Computed values

| compound | space group | case | method | result | measured |
|---|---|---|---|---|---|
| zinc-blende AlAs | F-43m | (110) facet, film 10.1 angstroms in thickness | LDA | calculated band gap 0.8 eV | bulk AlAs (zincblende, F-43m): band gap = 2.13 eV (300 K) |
| ordered NaCl0.5Br0.5 | R-3m | (11-20) facet, film 4.0 angstroms in thickness | HSE06@PBE | ionization potential 7.1 eV | - |